DFT results

HSE06 on r2SCAN geometries gives an In atom (bonded to 4 O and 1 H; to 5 O without the defect; 2.03 Å from the defect) at an O vacancy holding one H (charge +1; as H on metal; the missing O was bonded to 2 In and 2 Zn; nearest metals Zn at 2.0 Å, Zn at 2.0 Å, In at 2.2 Å, In at 2.9 Å and Zn at 3.2 Å) in amorphous In-Zn mixed oxide with a molar In-to-Zn ratio of 1:5 (remark: such values missed their lab check, which had only other elements; a learned potential made the glass) a ¹¹⁵In quadrupolar coupling constant C_Q of -335 MHz. LAK on r2SCAN geometries gives an In atom (with a share of the trapped electrons; neighbours O at 2.07, 2.20, 2.30 and 2.44 Å; nearest metal In at 2.90 Å; 1.64 Å from the defect) at an O vacancy with one H 2.5 Å away (charge -1; as H on metal; the missing O was bonded to 3 In and 1 Zn; the metals nearest to the vacant site are In at 1.6 Å, In at 1.8 Å, Zn at 2.7 Å, In at 2.7 Å and In at 3.3 Å) in a-InGaZnO (In:Ga:Zn = 5:1:3) (remark: such values missed their lab check, which had only other elements; a learned potential made the glass; metals trap two of the electrons, and in HSE06 such forms are almost never as stable as charge +1) a ¹¹⁵In quadrupolar coupling constant C_Q of 272 MHz and a quadrupole asymmetry parameter η of 0.65. LAK on r2SCAN geometries predicts that an In atom (bonded to 5 O; 3.31 Å from the defect) at interstitial H (charge -1; as H on metal; nearest metals In at 1.9 Å, In at 2.0 Å, In at 2.9 Å, In at 3.3 Å and In at 3.4 Å) in amorphous In₂O₃ (remark: such values missed their lab check, which had only other elements; a learned potential made the glass; the structure isn't a minimum in HSE06; usually not the lowest form at this charge) has a ¹¹⁵In quadrupolar coupling constant C_Q of -164 MHz. r²SCAN predicts that an In atom (bonded to 5 O at 2.07 to 2.39 Å) in amorphous In-Ga mixed oxide with a molar In-to-Ga ratio of 1:2 (defect-free, melt-quenched sample 4) (remark: such values missed their lab check, which had only other elements; a learned potential made the glass; the sign means little, as η is near 1) has a ¹¹⁵In quadrupolar coupling constant C_Q of 132 MHz and a quadrupole asymmetry parameter η of 0.94.